DFT results

Crystal & Case & Method & Remark & Result \\
\hline
thermal ALD, film: CoSi, starting surface: CoSi(100), mixed Co/Si termination, pulse sequence: Co2(CO)8, SiH2Cl2 & doses: 10 Pa for 2 s then 100 Pa for 10 s, with 5 s purges & a mean-field microkinetic model on r2SCAN+rVV10//rev-vdW-DF2 (worse than guessing on published processes) & this model missed its lab check; growth from the precursor alone may be false; the model has no sink for the precursor's carbon, so any that stays limits growth; some by-products' volatility is assumed; the slab's lower magnetic state isn't used; unlimited, CVD-like growth from an endless supply of gas, off the film's composition, with solid C favoured & net Co growth per cycle at 300 °C 2700 atoms/nm²; net Si growth per cycle at 300 °C 5400 atoms/nm²; net Co growth per cycle at 400 °C 160000 atoms/nm²; net Si growth per cycle at 400 °C 310000 atoms/nm² \\
thermal ALD of CoSi2 on Si-terminated CoSi2(111) from Co(CH2CHCH2)(CO)3, then Si2Cl6, then H2 & doses: 10 Pa for 2 s then 100 Pa for 10 s then 100 Pa for 10 s, with 5 s purges & a mean-field microkinetic model on rev-vdW-DF2 (worse than guessing on published processes) & this model missed its lab check; growth from the precursor alone may be false; the model has no sink for the precursor's carbon, so any that stays limits growth; no growth of CoSi2, with solid C favoured; that may be false, as this functional puts deposition too far uphill & net Co growth per cycle at 100 °C 0.00 atoms/nm²; net Si growth per cycle at 100 °C 0.00 atoms/nm² \\